crystal  symmetry  case  measured  method  remark  formation energy per atom [eV per atom]
rocksaline MgN2W  -  -  -  LDA  doubtful: it includes the strain energy of another functional's geometry  -1.3
rhombohedral AuFe  R-3m, No. 166  FM state  -  LDA  doubtful: it includes the strain energy of another functional's geometry  0.3
monoclinic SSe3SnTi  Cm, No. 8  -  -  HSE06  doubtful: it includes the strain energy of another functional's geometry  -0.8
AlSbO4  Cmcm  -  -  RPA@r2SCAN  -  -2.1
cubic AlCo4W  F-43m, No. 216  -  -  r2SCAN  doubtful  0.0
tetragonal AlAu2Ti  P4/mmm, No. 123  -  -  WC  doubtful: it includes the strain energy of another functional's geometry  -0.4
trigonal Ga4SSe3  P3m1, No. 156  -  -  LDA  doubtful: it includes the strain energy of another functional's geometry  -0.6
CaLaIr3Rh  R-3m  -  -  BLYP  doubtful: it includes the strain energy of another functional's geometry  -0.7
tetragonal CuO4S  I-4, No. 82  -  CuO4S (chalcocyanite, Pnma): formation enthalpy = -184.36 kcal/mol  PBEsol  -  -1.1
monoclinic Ag2Ca2MnNi7  Pm, No. 6  -  -  PBEsol  -  0.0
monoclinic BCo2Ta  P21/c, No. 14  -  -  PBEsol  -  -0.6
KBaP  F-43m  -  -  LDA  -  -0.8
rhombohedral CSe2  R-3c, No. 167  -  -  r2SCAN+rVV10  -  0.7
TiV4Cr  F-43m  -  -  HSE06  -  0.3
orthorhombic Li2O3Si  Cmc21, No. 36  -  formation enthalpy = -381.2 kcal/mol (single crystal, 298 K)  SevenNet-0+D3(BJ) (machine-learned potential)  -  -2.6
tetragonal Cd2GeS4  I-42m, No. 121  -  -  HSE06  -  -0.6